{"compound": "KSnO2", "space_group": "P-1", "method": "DFT (r2SCAN)", "magnetic moment [μB/atom]": 0.00}
{"compound": "MgB₄", "space_group": "Pnma", "method": "diffusion Monte Carlo on cohesion (with LDA's fixed nodes, against r2SCAN)", "change in cohesive energy on going from DFT to diffusion QMC [eV/atom]": -0.22}
{"compound": "Mn₂FeAl", "space_group": "Imm2", "method": "DFT (r2SCAN)", "formation enthalpy [eV/atom]": -0.16}
{"compound": "NiAsO₃", "space_group": "P1", "method": "r2SCAN+U", "magnetic moment [μB/atom]": 0.00}
{"compound": "Hf₂Ta₂Al₃ (21-31)", "space_group": "P6/mmm", "method": "DFT (r2SCAN)", "surface energy γ [J/m2]": 2.24}
{"compound": "CrSi2-type NbGe₂ (11-20)", "method": "DFT (r2SCAN)", "surface energy γ [J/m2]": 1.62}
{"compound": "MnSnF₆", "space_group": "R-3", "system": "start: HSE06", "method": "G0W0@HSE06", "bandgap from single-shot GW on top of HSE06 [eV]": 6.80, "minimum spin-conserving direct band gap (HSE06+G0W0) [eV]": 6.80, "spin splitting of the conduction band edge (HSE06+G0W0) [eV]": 0.00, "valence band edge spin splitting (HSE06+G0W0) [eV]": 0.00}
{"compound": "Co₉Ge₄B₂ (001)", "space_group": "I-42m", "method": "DFT (r2SCAN)", "surface energy γ [J/m2]": 1.66}